DFT results

Within rev-vdW-DF2, Nb-doped W(100) (one substitutional dopant, site 4.6 Å below the surface) (remark: this method missed its lab check on pure metals) is found to have a substitution energy E_sub (Nb on the W site, elemental solid reference states) of -0.17 eV. The platinum interstitial in wurtzite cadmium sulphide was studied in r2SCAN+rVV10, where its Pt–S nearest-neighbour bond length for charge +2 equals 2.43 angstrom.